Within PBEsol, Mn$_2$SiW in Ama2 is found to have a W–neighbour distance averaged over the 14 closest atoms of 2.669 Å.